First-principles data

Formula & Space group & System & Theory & Remark & Result \\
\hline
Ge$_{3}$Si & P$\bar{3}$m1 & - & LDA & - & cell volume per atom 21.9 Å3/atom \\
ZrVC2 & P4/mmm & - & PBE & - & cell volume per atom 11.1 Å3/atom \\
Ti4Nb2C3N3 & Pm & +0.8% biaxial strain in the (001) plane & MS2 & - & D(E) averaged from about 0.4 eV below to about 0.4 eV above E$_{F}$ 0.320 states/eV per atom \\
K$_{3}$TaO$_{8}$ & I$\bar{4}$2m & +0.8% (001) biaxial strain & r²SCAN & doubtful & hole effective mass (harmonic mean over directions) 3.990 m0 \\